Computed values

* AlNi [Pm-3m, #221], substitutional Ru impurity at the Al site, rich limits from the elemental reference phases or the onset of spontaneous vacancy formation, neglecting secondary compound phases: PBEsol on r2SCAN geometries (remark: not checked against measurements) solution energy (Ni-rich, Ru from bulk Ru) 0.81 eV, solution energy (Al-rich, Ru from bulk Ru) 1.93 eV
* gaseous Fe(CO)3(PH3), name: tricarbonyl(phosphine)iron: ωB97M-V//ωB97X-D3(BJ) Fe 3d share of the extra electron's orbital in the relaxed anion 56 %, C 2p share of the extra electron's orbital in the relaxed anion 15 %, O 2p share of the extra electron's orbital in the relaxed anion 9 %, H 1s share of the extra electron's orbital in the relaxed anion 7 %, share of the extra electron's orbital in the relaxed anion that lies outside the free atoms' occupied shells 6 %, root-mean-square radius of the extra electron's orbital in the relaxed anion 1.7 Å
* S in place of one Si atom 3.2 Å below the Si-terminated Mo3Si(110) surface: rev-vdW-DF2 (remark: this method missed its lab check on pure metals) substitution energy (S taken from gaseous H2S minus H2, Si returned to solid Si) 2.06 eV
* amorphous Al2O3 with 7.2 F per nm², reaction Al(py)* + pyridine(g) → Al(py)2* (py = pyridine) at a top Al atom (originally bonded to 2 O and 2 F), 1.11 nm² cell: HSE06-D3(BJ)//r2SCAN+rVV10 (remark: not checked against measurements; a state may be metastable; crowded by its periodic images; one patch of a glass that a learned potential made; the surface is metastable, as it has a lower form) reaction energy of the ligand's uptake -0.74 eV
* clean β-Si3N4(0001) slab, band of the C-H stretch of CH3 bonded to N (the highest in wavenumber of 3 such; one mode per cell) at the reacting site after the step Hf(NEtMe)4 → Hf(NEtMe)3* + NEtMe*, cell covering 1.5 square nanometres: DFT-PBEsol (remark: the product may have lower forms) mean length of the stretching bonds 1.102 Å
* polar o-Hf0.5Zr0.5O2 co-doped with cation-site Nb (12.5%) and anion-site N (6.25%), fully relaxed, one Hf14Zr14Nb4O60N4 SQS, uniform switching through the tetragonal P4_2/nmc structure: DFT-r2SCAN (remark: not checked against measurements; the tetragonal structure is distorted) switching barrier 52.8 meV per formula unit, energy of the reversed state relative to the start, with the dopants left in place -1.9 meV per formula unit, spontaneous polarization (half the charge switched along c) 52.3 μC/cm²
* a-In–Ga–Zn–O with cation ratio In:Ga:Zn = 1:2:1, O atom (bonded to 2 In, 1 Ga and 1 Zn; 3.05 Å from the defect) at interstitial H (charge +1; as a hydroxyl; nearest metals Ga at 2.4 Å, Zn at 2.7 Å, In at 2.7 Å, Ga at 2.8 Å and In at 3.0 Å): HSE06 on r2SCAN geometries (remark: such values missed their lab check; a learned potential made the glass) quadrupole coupling C_Q of ¹⁷O 2.58 MHz
* F-covered amorphous HfO2 (6.7 F atoms/nm²), reaction Hf* + 4 F* + 3 Zn(C2H5)2(g) → Hf vacancy + HfF(C2H5)3(g) + 3 ZnF(C2H5)(g) at a top Hf atom (originally bonded to 5 F and 1 O), simulation cell with a 1.19 nm² cross-section parallel to the surface: RPBE//r2SCAN+rVV10 (remark: r2SCAN+rVV10 missed its lab check on which materials etch; one patch of a glass that a learned potential made; the surface is metastable, as it has a lower form) overall reaction energy per atom removed 5.15 eV
* Wulff shape of non-polar orthorhombic (Pbcn) ZrO2, with water at a chemical potential of -1.5 eV from a free molecule's energy at 0 K, built from the faces (001), (010), (011), (100), (101), (110), (111): r2SCAN+rVV10 (remark: not checked against measurements; the Pbcn crystal isn't quite a minimum) area share of the (011) faces 2 %
* an O vacancy with added H and F near the interface of amorphous SiO2 on amorphous InGaZnO4 (model 2), 3.2 Å into the amorphous InGaZnO4 from interface 1: DFT-r2SCAN (remark: one site in one model; not checked against measurements) binding energy (positive if bound) relative to a free H atom and a free F atom (Fermi level at the CBM of amorphous InGaZnO4) 8.21 eV
* α-cristobalite SiO2(101) with a surface Si–CH3 density of 4.9 nm⁻², reacted WF6 (split into CH3F5W (with CH3 from the slab, with no bond to the surface) and F (on Si)), adsorbed at an areal density of 0.61/nm²: r2SCAN on r2SCAN+rVV10 geometries (remark: other products may be lower) shift of the vacuum level by the adsorbate (relative to the adsorbate-free surface) 0.37 eV
* reaction 1/2 [RuCl2(CO)3]2(g) + 1/2 Si2H6(g) → Ru(s) + SiCl2(g) + 3 CO(g) + 3/2 H2(g): r2SCAN+rVV10//rev-vdW-DF2 (remark: this method missed its lab check, putting depositions too far uphill) electronic reaction energy 3.50 eV, reaction free energy with each gas at 1 bar (200 °C) 0.16 eV, reaction free energy with each gas at 1 bar (300 °C) -0.47 eV, reaction free energy with each gas at 1 bar (400 °C) -1.09 eV